Simulation summary

A Zn–Ga defect pair (ZnAl–GaAl) in corundum (aluminum(III) oxide) (charge +1, spin 1, about C1 symmetry, nucleus: O with 3 Al at 1.87 to 1.96 Å and 1 Zn at 1.92 Å, 2.76 Å from the atom with the most spin) was studied in HSE06 (remark: HSE06, which gave the structure, may spread the hole too far), where its principal ¹⁷O hyperfine value (smallest in size) equals 2.26 MHz, its principal ¹⁷O hyperfine value (middle in size) equals 3.24 MHz, its principal ¹⁷O hyperfine value (largest in size) equals -39.5 MHz and its core-polarization part of the isotropic ¹⁷O hyperfine coupling equals 12.0 MHz.